First-principles data

## monoclinic AgICl2 (space group C2/m, #12)
r²SCAN+D4 results
ρ: 4.59 g/cc
energy above the lowest-energy combination of other phases: 26 meV per atom

## tetragonal Zn2GeSiSb4 (space group I-4, #82)
r²SCAN+rVV10 results
static dielectric constant κ: 17